First-principles data

| compound | symmetry | system | functional | remark | result |
|---|---|---|---|---|---|
| TiRhAl5 | P4/mmm | neutral vacancy on the aluminum sublattice (12-fold site), 28-atom cell, μ_i = μ_i(pure element) | rVV10 | doubtful: it includes the strain energy of another functional's geometry | defect formation energy 1.5 eV |
| Fe5Ni6Ge | Immm | (001) surface, 5.2 Å thick | HSE06 | - | density of states within about 0.2 eV of the Fermi level 0.253 states/eV per atom |
| RbK2H2F | I4/mmm | neutral vacancy on the hydrogen sublattice, 30-atom cell, μ_i = μ_i(pure element) | r2SCAN | - | defect formation energy 1.1 eV |
| FeGa3 | P42/mnm | Be substituting for Ga (2-fold site), 1 in 24 | r2SCAN | - | calculated widest gap near the Fermi level 0.351 eV; calculated gap between filled and empty levels 0.000 eV |